| formula | functional | Hf–I interatomic distance for the bond that reacts in the first reactant [Å] | Mayer bond order of the first reactant's reacting hafnium–iodine bond | Hf Hirshfeld charge (first reactant) [e] | r(Al-H) for the reacting bond of reactant 2 [Å] | BO_Mayer(Al–H) of the reacting bond in reactant 2 | net atomic charge of Al in the second reactant from Hirshfeld analysis [e] |
|---|---|---|---|---|---|---|---|
| ligand-exchange pathway from HfH2I2 + AlH3 to HfH3I + AlH2I in the gas phase | ωB97X-D3(BJ) | 2.65 | 1.20 | 0.55 | 1.59 | 0.95 | 0.49 |